First-principles data

ferroelectric lithium tantalate [R3c], neutral Ta vacancy (V<sub>Ta</sub>), 40 atoms per supercell / PBE / average outward relaxation of the first-neighbor shell around the defect: 0.272 Å / maximum change in position of a host atom: 0.851 Å
trigonal In<sub>2</sub>Ga<sub>2</sub>As<sub>3</sub>Sb [P3m1], neutral Ga antisite on the As site (Ga<sub>As</sub>) (next to 4 In), 32 atoms per supercell / rev-vdW-DF2 / average outward relaxation of the first-neighbor shell around the defect: -0.040 Å / maximum change in position of a host atom: 0.086 Å
monoclinic ordered Ni<sub>2</sub>Ge<sub>0.25</sub>Si<sub>0.75</sub> [Pm], neutral Si vacancy (V<sub>Si</sub>) (site 3 of 3), 24 atoms per supercell / PBEsol / average outward relaxation of the first-neighbor shell around the defect: -0.037 Å / maximum change in position of a host atom: 0.500 Å
orthorhombic ordered Sn<sub>0.25</sub>Ge<sub>0.75</sub>O<sub>2</sub> [Cmmm], neutral Ge vacancy (V<sub>Ge</sub>) (site 1 of 2), 24 atoms per supercell / PBEsol / average outward relaxation of the first-neighbor shell around the defect: 0.095 Å / maximum change in position of a host atom: 0.175 Å
trigonal AgAl [P3m1], neutral Ag vacancy (V<sub>Ag</sub>) (site 1 of 4), 32 atoms per supercell / PBEsol / average outward relaxation of the first-neighbor shell around the defect: -0.028 Å / maximum change in position of a host atom: 0.075 Å
triclinic Bi<sub>3</sub>Sb<sub>3</sub>SeTe<sub>8</sub> [P1], neutral Sb antisite on the Bi site (Sb<sub>Bi</sub>) (site 2 of 3), 30 atoms per supercell / PBE+D3(BJ) / average outward relaxation of the first-neighbor shell around the defect: -0.053 Å / maximum change in position of a host atom: 0.074 Å
Zr<sub>2</sub>InC MAX phase, neutral Zr antisite on the In site (Zr<sub>In</sub>), 32 atoms per supercell / r2SCAN / average outward relaxation of the first-neighbor shell around the defect: 0.005 Å / maximum change in position of a host atom: 0.051 Å
orthorhombic ordered In<sub>0.5</sub>Al<sub>0.5</sub>N [Pmn2<sub>1</sub>], neutral Al antisite on the In site (Al<sub>In</sub>), 32 atoms per supercell / PBE / average outward relaxation of the first-neighbor shell around the defect: -0.212 Å / maximum change in position of a host atom: 0.240 Å
scheelite-type hafnium germanate, neutral Ge vacancy (V<sub>Ge</sub>), 24 atoms per supercell / PBE / average outward relaxation of the first-neighbor shell around the defect: 0.180 Å / maximum change in position of a host atom: 0.193 Å
monoclinic Ru<sub>3</sub>Rh<sub>2</sub>NiAl<sub>6</sub> [C2/m], neutral Al vacancy (V<sub>Al</sub>) (next to 2 Ni, 2 Rh and 4 Ru), 24 atoms per supercell / PBE / average outward relaxation of the first-neighbor shell around the defect: -0.040 Å / maximum change in position of a host atom: 0.093 Å
wurtzite AlAs [P63mc], neutral Al vacancy, 48-atom cell / LDA / average outward relaxation of the first-neighbor shell around the defect: -0.275 Å / maximum change in position of a host atom: 0.306 Å
beta-GaAlO<sub>3</sub> [C2/m], neutral Al antisite on the Ga site (Al<sub>Ga</sub>), 30 atoms per supercell / PBE / average outward relaxation of the first-neighbor shell around the defect: -0.063 Å / maximum change in position of a host atom: 0.082 Å
rhombohedral CaPbF<sub>4</sub> [R-3m], neutral Pb vacancy (V<sub>Pb</sub>), -1% equibiaxial strain in (0001) ∥ cubic {111}, supercell size: 24 atoms / PBEsol / average outward relaxation of the first-neighbor shell around the defect: 0.214 Å / maximum change in position of a host atom: 0.341 Å
trigonal ordered MoSe<sub>0.5</sub>Te<sub>1.5</sub> [P3m1], neutral Te vacancy (V<sub>Te</sub>) (site 2 of 6), 36 atoms per supercell / rVV10 / average outward relaxation of the first-neighbor shell around the defect: 0.487 Å / maximum change in position of a host atom: 1.806 Å
orthorhombic ordered Mg<sub>0.4</sub>Zn<sub>0.6</sub>O [Imm2], neutral Zn vacancy (V<sub>Zn</sub>) (site 1 of 2), 30 atoms per supercell / PBEsol / average outward relaxation of the first-neighbor shell around the defect: 0.238 Å / maximum change in position of a host atom: 0.243 Å
Li2Fe2PAs [P4mm], neutral Fe-on-As antisite, 24-atom cell / PBEsol / average outward relaxation of the first-neighbor shell around the defect: -0.004 Å / maximum change in position of a host atom: 0.040 Å